{"formula": "MoO2(acac)2 adsorbed on Mo(110)", "case": "acac: acetylacetonate", "xc": "rev-vdW-DF2", "remark": "this method missed its lab check on binding energies; some starts fell apart, so it may be short-lived", "ΔG of adsorption at 200 °C and a pressure of 10 Pa, harmonic adsorbate model [eV]": -4.35, "ΔG of adsorption at 300 °C and a pressure of 10 Pa, harmonic adsorbate model [eV]": -3.99, "ΔG of adsorption at 400 °C and a pressure of 10 Pa, harmonic adsorbate model [eV]": -3.64}